DFT results

TiMo2VTe8 (space group Pm) was studied in PBE+D3(BJ), where its calculated band gap equals 0.00 eV.
Measurements on bulk YSi2 (phase not stated) find a band gap of 0 eV (metallic, no gap). the hexagonal YSi2(11-20) surface (thickness t = 10.2 Å) was studied in DFT-PBEsol, where its calculated band gap equals 0.00 eV.